Computed values

| Crystal | Space group | System | Method | Remark | Energy of H2's fragments side by side in r2SCAN [eV] |
|---|---|---|---|---|---|
| hexagonal Fe₆Ge₂B (101̄0) | P6̄2m, #189 | - | r²SCAN | on (10−10), next to Fe | -1.24 |
| Y6Ni2Hg | Immm | (100) surface | r²SCAN | on (100), next to Hg and Y | -0.78 |